DFT results

* adsorbate-free β-Ga2O3(010), etch step *Ga + *OH + HF(g) → *Ga-F + H2O(g) (HF turning OH into H2O; once the site has reacted with 1 HF), supercell cross-section 1.37 nm²: r2SCAN+rVV10 (remark: not checked against measurements; the surface is metastable, as it has a lower form) barrier height ΔE‡ above the adsorbed pre-reaction complex 0.02 eV, saddle-point energy relative to the separated-reactant asymptote -0.41 eV, E(TS) − E(adsorbed products) 0.95 eV
* Si(111), with one OH on each top Si atom, reaction O-H* + SiMe3(NMe2) → O-SiMe3* + HNMe2 (first ligand exchange), periodic surface cell, 1.15 nm²: RPBE//r2SCAN+rVV10 (remark: r2SCAN+rVV10 missed its lab check on barriers) activation energy (largest minimum-to-saddle rise) 1.08 eV, ΔETS with reactants at infinite separation as reference 1.26 eV, reverse activation barrier, largest minimum-to-saddle rise 1.47 eV